Computed values

amorphous Al2O3 between TiN(001) electrodes with 5.2 more O per nm², Al atom (bonded to 5 O at 1.75 to 1.99 Å; 4.0 Å into the amorphous Al2O3 from the electrode's outer plane) in a stack by LAK ΔSCF on r2SCAN geometries (remark: atoms' shifts narrowly missed their lab check; one small model of the interface; the stack has a lower, rebuilt form; the oxide's binding energies are probably too high) → Al 2p core-electron binding energy (CEBE) from the Fermi level, with one-line calibration to experiment 74.13 eV
(001)-oriented monoclinic HfO2 between (001)-oriented Ti3AlC electrodes, Al atom (bonded to 8 Ti at 2.79 to 3.01 Å and 1 Hf at 3.12 Å; in the electrode's outer plane) in a stack by LAK ΔSCF on r2SCAN geometries (remark: atoms' shifts narrowly missed their lab check; one small model of the interface; the stack's own moments are left out) → Al 2p core-electron binding energy (CEBE) from the Fermi level, with one-line calibration to experiment 72.07 eV